| compound | symmetry | case | method | remark | top zone-centre optical mode [cm^-1] |
|---|---|---|---|---|---|
| MgCd₂S₃ | P3m1 | -2% biaxial strain in the (0001) plane | DFT (PBEsol) | without LO-TO splitting | 379 |
| Hf2CrN3 | Immm | +0.75% biaxial strain in the (001) plane | MACE-MPA-0 (machine-learned potential) | without LO-TO splitting | 506 |